DFT results

HSE06 predicts that a randomly substituted solid solution of SrW0.25Cr0.75O4 [I41/a, #88] has a computed energy gap of 3.98 eV.

HSE06 gives a randomly substituted solid solution of Cu0.25Ag0.75GaSe2 [I-42d, #122] a computed energy gap of 1.33 eV.

r2SCAN with HSE06 band edges predicts that Y vacancy in Y2MoO3(SeO3)3 [P-1] (site 2i at 0.27 0.36 0.49, in the growth that favours it most) (remark: further charges may be stable) has an E_form (EF at midgap) of 2.76 eV.

r2SCAN with HSE06 band edges predicts that a substitutional W impurity at the Nb site in cation-ordered rock salt lithium orthoniobate has an unpaired electron count at charge +1 of 0.00, an unpaired electron count at charge 0 of 1 and an unpaired electron count at charge -1 of 0.00.

r2SCAN with HSE06 band edges gives Cl on S's site in Cu10Te4S13 [Cm] (site 4b at 0.37 0.37 0.52) (remark: further charges may be stable) a (0/1-) level relative to the valence band maximum of 0.98 eV and a (0/1-) level's depth below the conduction band minimum of 0.27 eV.

r2SCAN with HSE06 band edges predicts that a substitutional N impurity at the S site in CuAlSeS [I212121, #24] (remark: further charges may be stable) has a (0/1-) level relative to the valence band maximum of 0.70 eV and a (0/1-) level's depth below the conduction band minimum of 1.92 eV.

r²SCAN predicts that the Zr3Fe3GaGe2 (11-21) surface [P-62m, #189] (terminated by 2 Ge, with 2 Zr beneath) has a work function φ of 4.31 eV.

HSE06 predicts that interstitial vanadium diffusion in rutile germanium dioxide [P42/mnm, #136] (doubly positive, unpaired electrons: 3) has a migration barrier along [0 0 1] of 1.44 eV.